Compound  Space group  System  Theory  Remark  Result
ordered Ge0.7Si0.3  I-4m2, No. 119  Ga incorporated on the Ge sublattice (GaGe) (site 3 of 4), sublattice concentration 1/21  HSE  -  calculated gap between filled and empty levels 0.000 eV
ordered InAs0.75Sb0.25  Pmm2, No. 25  Ge incorporated on the In sublattice (GeIn) (next to 4 As), sublattice concentration 1/16  HSE  -  calculated gap between filled and empty levels 0.000 eV
In5GaP2As4  P3m1  -  r²SCAN+rVV10  -  calculated gap between filled and empty levels 0.148 eV
stannous chloride  C2/m, No. 12  neutral Sn monovacancy (VSn) (6-fold site), supercell of 27 atoms  PBE0-1/3  -  calculated gap between filled and empty levels 3.306 eV
chalcopyrite silver gallium selenide  I-42d, No. 122  Cd incorporated on the Ga sublattice (CdGa), sublattice concentration 1/10  LDA  -  calculated gap between filled and empty levels 0.000 eV
LaCuO3  Ama2  Ca substituting for La, 1 in 8  DD-r²SCANH  -  calculated gap between filled and empty levels 1.815 eV; net spin moment of the cell 1 μB; largest spin moment on one atom 0.459 μB
Rb2Mn3O4  P-1, No. 2  -  MS1  not the ground state  calculated gap between filled and empty levels 0.019 eV
lanthanum(III) selenide  P21/m, No. 11  neutral Se monovacancy (VSe) (6-fold site), supercell of 30 atoms  HSE  -  calculated gap between filled and empty levels 0.000 eV
In3Al3As2Sb4  Cm, No. 8  Te incorporated on the Sb sublattice (TeSb) (site 4 of 4), doped with 25% tellurium  LDA  -  calculated gap between filled and empty levels 0.000 eV
tantalum arsenide  I41md, No. 109  vanadium incorporated on the Ta sublattice, sublattice concentration 1/18  GGA-PBEsol  -  calculated gap between filled and empty levels 0.000 eV
GaBAs2  P3m1, No. 156  Se incorporated on the As sublattice (SeAs) (site 3 of 6), sublattice concentration 1/24  LAK  doubtful: the moment doesn't fit the electron count, so bands are partly filled on this k-mesh  calculated gap between filled and empty levels 0.000 eV
B20 cobalt monosilicide  -  Be incorporated on the Si sublattice (BeSi), doped with 12.5% beryllium  SOGGA  doubtful: the moment doesn't fit the electron count, so bands are partly filled on this k-mesh  calculated gap between filled and empty levels 0.000 eV
fergusonite lutetium tantalate  C2/c, No. 15  Co incorporated on the Ta sublattice (CoTa), sublattice concentration 1/4  r²SCAN+rVV10  -  calculated gap between filled and empty levels 0.557 eV
CuGeO3  -  neutral O vacancy (site 2 of 3) in a sheet, 30-atom cell  HSE  not the ground state  calculated gap between filled and empty levels 1.847 eV; net spin moment of the cell 6 μB; largest spin moment on one atom 0.756 μB
CuF3  R-3c  -  vdW-DF2  -  calculated gap between filled and empty levels 0.000 eV
CsClF2  Pnnm, No. 58  neutral F monovacancy (VF), supercell of 32 atoms  HISS  -  calculated gap between filled and empty levels 4.279 eV; net spin moment of the cell 1 μB; largest spin moment on one atom 0.499 μB
Ca2MnSbO6  C2/m  neutral Sb vacancy, 40-atom cell  AM05  not the ground state  calculated gap between filled and empty levels 0.000 eV
ordered In0.375Ga0.625Sb  Pmm2, No. 25  neutral Ga antisite on the In site (GaIn) (site 3 of 3), supercell of 32 atoms  GGA-PBEsol  -  calculated gap between filled and empty levels 0.000 eV
CsCu3S2  P-3m1, No. 164  neutral Cu antisite on the S site (CuS), supercell of 36 atoms  HSE  -  calculated gap between filled and empty levels 0.960 eV; net spin moment of the cell 1 μB; largest spin moment on one atom 0.130 μB
CaTi2O4-type magnesium aluminate  -  Sn incorporated on the Mg sublattice (SnMg), sublattice concentration 1/6  LDA  -  calculated gap between filled and empty levels 2.441 eV
BiSb5Se6Te3  P1, No. 1  neutral Bi self-interstitial (Bi_i), supercell of 30 atoms  LDA  -  calculated gap between filled and empty levels 0.000 eV
hexagonal tungsten disilicide  -  -  GAM  -  calculated gap between filled and empty levels 0.000 eV
La5Ru3Al2  I213  -  r²SCAN+D3(BJ)  -  calculated gap between filled and empty levels 0.000 eV
PbCo2F6  P-31m  -  HSE  -  calculated gap between filled and empty levels 4.718 eV; largest spin moment on one atom 2.771 μB